First-principles data

monoclinic La3SbBiAs (space group C2/c), 0.5 GPa / r²SCAN / DOS within ~0.4 eV of EF 0.124 states/eV per atom
FeSn (space group Cmmm) / HSE / DOS within ~0.4 eV of EF 0.327 states/eV per atom / spin polarization P close to the Fermi level 2.21 % / largest single-site spin moment (m_max) 3.012 μ_B [experiment: FeSn (P6/mmm): ordered moment 1.55 μB (for Fe, 4.2 K)]
trigonal InGa5P3Bi3 (space group P3m1) / r²SCAN / DOS within ~0.4 eV of EF 0.188 states/eV per atom
orthorhombic PtMo3Nb2Ta2 (space group Pmmm) / HSE / DOS within ~0.4 eV of EF 0.469 states/eV per atom / maximum zone-centre vibrational frequency of the computational cell 258.7 cm-1 / ΔH_mix relative to Nb4Mo3Pt (Pmmm) and Ta4Mo3Pt (Pmmm) 0.801 meV/atom
monoclinic AuMn2C (space group C2/m) / rev-vdW-DF2 / DOS within ~0.4 eV of EF 0.631 states/eV per atom / spin polarization P close to the Fermi level -26.67 % / largest single-site spin moment (m_max) 2.570 μ_B
hexagonal MoTi5N6 (space group P-62m) / PBEsol+SOC / DOS within ~0.4 eV of EF 0.582 states/eV per atom / largest single-site spin moment (m_max) 0.458 μ_B / largest orbital moment magnitude on any atom 0.008 μ_B
monoclinic NiAlLa2O6 (space group C2/m) / DFT-LDA / DOS within ~0.4 eV of EF 0.171 states/eV per atom / spin polarization P close to the Fermi level 56.16 % / largest single-site spin moment (m_max) 0.708 μ_B
tetragonal Ti2Ba3S7 (space group I4/mmm) / GGA-PBEsol / DOS within ~0.4 eV of EF 0.265 states/eV per atom / isotropic shear modulus μ (Hill approximation) 31.63 GPa / E_VRH 82.21 GPa / stiffness matrix element C11 124.3 GPa / stiffness matrix element C12 39.84 GPa / stiffness matrix element C13 42.77 GPa
hexagonal SnTi3N2 (space group P63/mmc) / HSE / DOS within ~0.4 eV of EF 0.417 states/eV per atom
cubic ordered Hf0.5Ti0.5W2 (space group F-43m) / HSE / DOS within ~0.4 eV of EF 0.307 states/eV per atom / maximum zone-centre vibrational frequency of the computational cell 280.4 cm-1
tetragonal MnIrMg4 (space group I422) / GGA-PBEsol / DOS within ~0.4 eV of EF 0.683 states/eV per atom / spin polarization P close to the Fermi level -43.52 % / maximum zone-centre vibrational frequency of the computational cell 289.9 cm-1 / largest single-site spin moment (m_max) 3.547 μ_B
V2SiGe (space group P21) / GGA-PBEsol / DOS within ~0.4 eV of EF 0.619 states/eV per atom / isotropic shear modulus μ (Hill approximation) 89.84 GPa / E_VRH 231.3 GPa / maximum zone-centre vibrational frequency of the computational cell 450.8 cm-1 / ΔH_mix relative to VGe (P213) and VSi (P213) 9.507 meV/atom / νH 0.287
Fe3GaSi2 (space group P6/mmm), -0.8% biaxial strain in the (0001) plane / r²SCAN / DOS within ~0.4 eV of EF 0.340 states/eV per atom / maximum zone-centre vibrational frequency of the computational cell 458.1 cm-1 / largest single-site spin moment (m_max) 1.993 μ_B / strain energy 1.813 meV/atom / half-trace of the in-plane stress tensor (compression negative) -2.967 GPa
V2Mo2SSe7 (space group P3m1) / rMS-RPBEl / DOS within ~0.4 eV of EF 0.146 states/eV per atom / spin polarization P close to the Fermi level -30.08 % / largest single-site spin moment (m_max) 1.077 μ_B
orthorhombic Al2FeMnYC (space group Pmmm) / DFT-LDA / DOS within ~0.4 eV of EF 0.704 states/eV per atom / spin polarization P close to the Fermi level -11.94 % / largest single-site spin moment (m_max) 0.265 μ_B
tetragonal ordered Co2NiAl0.5In2.5 (space group I4/mmm) / HSE / DOS within ~0.4 eV of EF 0.249 states/eV per atom
trigonal NbTi5N6 (space group P-3m1) / HSE / DOS within ~0.4 eV of EF 0.340 states/eV per atom
cubic CuPdRb2Cl6 (space group Fm-3m) / DFT-LDA / DOS within ~0.4 eV of EF 0.229 states/eV per atom
TaNb5AsBi5 (space group Imm2) / r²SCAN / DOS within ~0.4 eV of EF 0.390 states/eV per atom
orthorhombic Cu4CdCaO6 (space group Pmm2), -3% biaxial strain parallel to (100) / r2SCAN+SOC / DOS within ~0.4 eV of EF 0.286 states/eV per atom / strain energy 7.756 meV/atom / half-trace of the in-plane stress tensor (compression negative) -3.570 GPa
tetragonal PdFeZr2 (space group P4/mmm) / r2SCAN+SOC / DOS within ~0.4 eV of EF 0.795 states/eV per atom / largest single-site spin moment (m_max) 1.949 μ_B / largest orbital moment magnitude on any atom 0.034 μ_B
orthorhombic GaZnVHf (space group F222) / HISS / DOS within ~0.4 eV of EF 0.425 states/eV per atom
rhombohedral MoMn3S8 (space group R-3m) / r2SCAN+rVV10 / DOS within ~0.4 eV of EF 0.302 states/eV per atom / spin polarization P close to the Fermi level 68.91 % / maximum zone-centre vibrational frequency of the computational cell 359.5 cm-1 / largest single-site spin moment (m_max) 3.256 μ_B
rhombohedral MoV2N3 (space group R32) / r²SCAN / DOS within ~0.4 eV of EF 0.400 states/eV per atom / isotropic shear modulus μ (Hill approximation) 255.7 GPa / E_VRH 621.0 GPa / maximum zone-centre vibrational frequency of the computational cell 644.4 cm-1 / ΔH_mix relative to MoN (P-6m2) and VN (P-6m2) -41.51 meV/atom / νH 0.214
cubic GaLa3O (space group Pm-3m) / GGA-PBEsol / DOS within ~0.4 eV of EF 0.693 states/eV per atom
triclinic Co2MnS4 (space group P-1) / OFR2 (remark: not the ground state) / DOS within ~0.4 eV of EF 0.508 states/eV per atom / largest single-site spin moment (m_max) 1.592 μ_B
cubic NiS (space group Fm-3m) / MS-PBEl / DOS within ~0.4 eV of EF 0.656 states/eV per atom
A15 V3Ge (space group Pm-3n) / AM05 / DOS within ~0.4 eV of EF 1.278 states/eV per atom
rhombohedral Sn3Cd5Se8 (space group R-3m) / DFT-LDA / DOS within ~0.4 eV of EF 0.159 states/eV per atom
SrCaIr4Ge4 (space group Cmmm) / r2SCAN+SOC / DOS within ~0.4 eV of EF 0.280 states/eV per atom
monoclinic TiGe3Te8 (space group P2) / HSE / DOS within ~0.4 eV of EF 0.256 states/eV per atom
Sc3Os2Au (space group P4/mmm) / r²SCAN / DOS within ~0.4 eV of EF 0.403 states/eV per atom / maximum zone-centre vibrational frequency of the computational cell 332.7 cm-1